Simulation summary

With r²SCAN, we obtain for a $\mathrm{V_{Al}}$ center in zinc-blende AlAs in F-43m (defect charge of -3) (remark: such values missed their lab check) an initial-state As 3d binding-energy shift from the perfect crystal (mean over 4 atoms 2.2 Å from the defect's centre) of -1.71 eV. Calculations on a nearest-neighbor $\mathrm{B_{Ga}}$–$\mathrm{V_{Ga}}$ pair in zinc-blende GaAs in F-43m (defect charge of -3) with r²SCAN (remark: such values missed their lab check; one k-point can split like atoms by about 0.3 eV) yield an initial-state As 3d binding-energy shift from the perfect crystal (one atom 1.0 Å from the defect's centre) of -1.22 eV, an initial-state As 3d binding-energy shift from the perfect crystal (one atom 2.9 Å from the defect's centre, the lower in value of 2 sorts there) of -1.27 eV, an initial-state As 3d binding-energy shift from the perfect crystal (mean over 2 atoms 2.9 Å from the defect's centre, the higher in value of 2 sorts there) of -0.42 eV, an initial-state As 3d binding-energy shift from the perfect crystal (one atom 3.0 Å from the defect's centre) of -1.32 eV, an initial-state As 3d binding-energy shift from the perfect crystal (one atom 4.0 Å from the defect's centre, the lower in value of 2 sorts there) of -1.31 eV and an initial-state As 3d binding-energy shift from the perfect crystal (one atom 4.0 Å from the defect's centre, the higher in value of 2 sorts there) of -0.34 eV.